We ran PBEsol on the (001) surface of Ba3SiO [Pnma] (11.1 Å film) and found that its EA is 1.64 eV.